At the vdW-DF-C09 level, trigonal Ba2ZnO3 in #164 (remark: without LO-TO splitting) shows a highest zone-center phonon of 431 cm⁻¹.